Calculated properties

Calculations on the (112) Pd2BaSb2 surface in P4/nmm, No. 129 with r²SCAN yield a surface energy of 0.63 J m⁻².

With r²SCAN+rVV10, we obtain for the (100) TeBrCl surface in P21/c, No. 14 a surface energy of 0.15 J m⁻².

Calculations on the (100) Th3CaN4 surface in Pm-3m, No. 221 with r²SCAN yield a surface energy of 1.08 J m⁻².

Calculations on the (100) Pb2Cs2O3 surface in I213, No. 199 with r²SCAN+rVV10 yield a surface energy of 0.45 J m⁻².

With r²SCAN, we obtain for the (010) MnZn4Se4S surface in Imm2, No. 44 a surface energy of 0.41 J m⁻².

With r²SCAN+rVV10, we obtain for the (102) SnBeAg2Se4 surface in I-42m, No. 121 (remark: perhaps lowered by a distortion) a surface energy of 0.49 J m⁻².

With r²SCAN+rVV10, we obtain for the (100) sulvanite-type copper vanadium telluride surface in P-43m, No. 215 (remark: may be polar) a surface energy of 0.66 J m⁻².

With r²SCAN, we obtain for the (10-12) Al2NbTi3 surface in P-3m1, No. 164 a surface energy of 2.05 J m⁻².

With r²SCAN, we obtain for the (110) Pb4AuRb3 surface in Pmmn, No. 59 (remark: may be polar) a surface energy of 0.23 J m⁻².

With r²SCAN, we obtain for the (10-10) hexagonal caesium magnesium chloride surface a surface energy of 0.13 J m⁻².

With r²SCAN, we obtain for the (11-2) GaAgLiF5 surface in C2/c, No. 15 a surface energy of 0.48 J m⁻².

Calculations on the (010) Ga6Fe6Ca surface in Immm, No. 71 with r²SCAN yield a surface energy of 1.40 J m⁻².

Calculations on the (001) elemental fluorine surface in Cmce, No. 64 with r²SCAN+rVV10 yield a surface energy of 0.11 J m⁻².

Calculations on the (12-32) Ti6GeN surface in R-3m, No. 166 with r²SCAN yield a surface energy of 2.12 J m⁻².

With r²SCAN, we obtain for the (111) Au3Pd surface in I4/mmm, No. 139 a surface energy of 1.20 J m⁻².

With r²SCAN, we obtain for the (010) lanthanum monogermanide surface in Cmcm, No. 63 a surface energy of 0.93 J m⁻².

With r²SCAN, we obtain for the (11-20) surface of Zr5HgPb3 in P63/mcm a surface energy of 1.40 J m⁻².

Calculations on the (10-11) surface of PF5 in P63/mmc with r²SCAN+rVV10 yield a surface energy of 0.11 J m⁻².

Calculations on the (041) surface of Mg2Pt4Si3 in Cmce with r²SCAN yield a surface energy of 1.17 J m⁻².

With r²SCAN, we obtain for the (2-10) Ga2Cu13 surface in P-1, No. 2 a surface energy of 1.42 J m⁻².

Calculations on the (100) surface of TcNi in P4/mmm with r²SCAN yield a surface energy of 2.74 J m⁻².

With r²SCAN+rVV10, we obtain for the (103) In2CdGeN4 surface in I-42m, No. 121 a surface energy of 1.77 J m⁻².

With r²SCAN, we obtain for the (10-10) barium tetrathiophosphate surface in P-3m1, No. 164 a surface energy of 0.32 J m⁻².

Calculations on the (11-2) surface of CaCrF5 in C2/c with r²SCAN yield a surface energy of 0.57 J m⁻².

Calculations on the (101) BeGeP2 surface in I-42d, No. 122 with r²SCAN yield a surface energy of 1.16 J m⁻².

With r²SCAN+rVV10, we obtain for the (110) surface of TmPd2Sn in Fm-3m a surface energy of 1.39 J m⁻².

With r²SCAN, we obtain for the (01-12) gallium sesquiselenide surface in R-3c, No. 167 a surface energy of 0.13 J m⁻².

With r²SCAN+rVV10, we obtain for the (100) TeBr surface in C2/m, No. 12 a surface energy of 0.17 J m⁻².

With r²SCAN, we obtain for the (110) Be2BaSi2O7 surface in Pmn21, No. 31 a surface energy of 0.93 J m⁻².

With r²SCAN, we obtain for the (21-30) surface of hexagonal YGaO3 in P63cm a surface energy of 1.02 J m⁻².

Calculations on the (10-13) ZrHf2B6 surface in P6/mmm, No. 191 with r²SCAN yield a surface energy of 3.03 J m⁻².

With r²SCAN, we obtain for the (11-1) surface of M'-YTaO4 in P2/c a surface energy of 0.97 J m⁻².